With PET-OMAD-S (machine-learned potential), we obtain for the strontium lead sulfide SrPb$_3$S$_4$ (Pm$\bar{3}$m) a bulk modulus of 54 GPa. With PBEsol, we obtain for the copper cobalt tin sulfide Cu$_2$CoSnS$_4$ (I$\bar{4}$2m) (remark: not the ground state; without LO-TO splitting) a top optical phonon of 338 cm⁻¹.